First-principles data

Q: What does hybrid DFT (HSE06) give for a neutral vacancy on the Ge sublattice (10-fold site) in ZrNi3Ge2Si2 in Pm, #6 (32-atom cell, from the pure elements) (remark: doubtful: it includes the strain energy of another functional's geometry)?
A: The defect formation energy is 0.48 eV.

Task: estimate the hybrid DFT (HSE06) result for a (10-10)-oriented surface of Zr2NiZn3 in P63/mmc, #194 (8.8 Å film) (remark: doubtful: it includes the strain energy of another functional's geometry).
Answer: surface energy 1.47 J/m2

Task: estimate the DFT-PBEsol result for a (11-20)-oriented surface of ordered In0.2Ga0.2Al0.6P in R3m, #160 (3.9 Å film).
Answer: electron affinity 3.82 eV

Task: estimate the MEAM (force field) result for Pt2Cu in Pnma, #62.
Answer: volume 14.2 Å³/atom

Task: estimate the DFT-PBEsol result for Li substituting for Bi (site 1 of 2) in rhombohedral BaBiO3 in R-3 (1 in 6).
Answer: substitution energy 0.17 eV

Q: What does DFT (LDA) give for the (001) surface of WRh2 in I41/amd (22.9 Å film) (remark: doubtful: it includes the strain energy of another functional's geometry)?
A: The surface energy is 3.63 J/m2.

Q: What does DFT-PBEsol give for the (001) surface of YPdAl in Pnma (11.5 Å film)?
A: The density of states within about 0.2 eV of the Fermi level is 0.717 states/eV per atom.

Task: estimate the vdW-DF2 result for a (11-20)-oriented surface of Ti2PBi in P63/mmc, #194 (7.3 Å film).
Answer: work function 4.27 eV

Q: What does PBEsol+DMFT give for Fe2Pt4Ni3 in C2/m, #12?
A: The largest lasting moment of a d shell in the paramagnet is 2.672 μB and the largest instantaneous moment of a d shell is 2.872 μB.

Q: What does DFT (r2SCAN) give for Y2PtNiC in P4/mmm, #123?
A: The density of states within about 0.4 eV of the Fermi level is 0.464 states/eV per atom.

Task: estimate the DSH result for a neutral I vacancy (6-fold site) in CsLiI2 in P4/nmm (64-atom cell).
Answer: calculated widest gap near the Fermi level 3.501 eV, calculated gap between filled and empty levels 2.075 eV, net spin moment of the cell 1 μB and largest spin moment on one atom 0.025 μB

Q: What does DFT (LDA) give for a (010)-oriented surface of ordered Mg0.5Cd0.5Se0.5Te0.5 in Cc, #9 (8.8 Å film)?
A: The ionization energy is 5.91 eV.